As substituting for Fe in rhombohedral BiFeO3 (R3c) (1 in 8) was studied in PBEsol+DMFT, where its largest paramagnetic-state d-shell local moment at long times equals 4.706 μB and its max. d-shell μ_inst equals 4.733 μB.
Within DFT-LDA, a (101̄0) slab of mercury zinc oxide (HgZnO₂) (R3̄m, no. 166) (slab thickness = 4.6 Å) is found to have a surface energy of 1.48 J/m².
tantalum vanadium carbide (Ta₆VC₇) (R3̄m, no. 166) was studied in HISS, where its N(E) within ~0.4 eV of EF equals 0.272 states/eV per atom.
Se at the As position (site 4 of 8) in indium gallium aluminum arsenide (In₃Ga₂Al₃As₈) (Cm, no. 8) (1/24 substitution) was studied in DFT-LDA (remark: doubtful: it includes the strain energy of another functional's geometry), where its energy of substitution equals 0.11 eV.
Mn at the Fe position (next to 8 Fe) in iron silicide (Fe₅Si₃) (Im3̄m, no. 229) (with 5% manganese) was studied in rev-vdW-DF2, where its N(E) within ~0.4 eV of EF equals 0.575 states/eV per atom, its spin polarization P close to the Fermi level equals 29.28 %, its total magnetic moment per cell equals 14.61 μB and its largest local magnetic moment (spin contribution) equals 2.464 μB.
the Nb-Cu-Zn compound Nb₂CuZn₃ (P6₃/mmc, no. 194) was studied in r2SCAN meta-GGA, where its ΔHf equals -0.16 eV/atom.
The (111) surface of Y2Ni6B (Fm-3m) (4.5 Å film) was studied in DFT (PBEsol), where its N(E) within ~0.2 eV of EF equals 0.575 states/eV per atom.
Within HSE06 hybrid DFT, the (11-20) surface of BaPdAgZn (R3m) (6.7 Å film) is found to have a work function Φ of 3.05 eV.